Calculated properties

The C–C complex (C_i–C_i) in 4H-SiC (P6_3mc, #186) (4H phase, q = 0, C lattice site with 4 C–Si distances of 1.88–1.90 Å) was studied in r²SCAN (remark: such values missed their lab check), where its C 1s initial-state CLS (binding-energy scale, perfect-crystal reference) of one atom at a distance of 3.7 Å from the defect centre equals 0.23 eV.
Within r²SCAN, the Al–O complex (Al_C–O_C) in C (Fd-3m, #227) (q = +1) (remark: such values missed their lab check) is found to have an initial-state chemical shift of the C 1s binding energy with respect to the defect-free host, averaged over 3 atoms located 2.0 Å from the center of the defect of 3.20 eV, an initial-state chemical shift of the C 1s binding energy with respect to the defect-free host, averaged over 3 atoms located 2.2 Å from the center of the defect of -1.56 eV, an initial-state chemical shift of the C 1s binding energy with respect to the defect-free host, averaged over 5 atoms located 2.6 Å from the center of the defect of 1.23 eV and an initial-state chemical shift of the C 1s binding energy with respect to the defect-free host, averaged over 3 atoms located 3.1 Å from the center of the defect of 1.23 eV.